DFT results

DFT (r2SCAN) run on Si (silicon), substitutional C impurity complexed with a substitutional Zn impurity, charge -2, C3v symmetry, local vibrational mode: the only one, 2-fold degenerate finished: harmonic frequency = 683 cm⁻¹, harmonic vibrational frequency (64-site supercell, single k-point) = 675 cm⁻¹, harmonic wavenumber ν̃ with the defect's carbon-12 atom replaced by carbon-13 = 662 cm⁻¹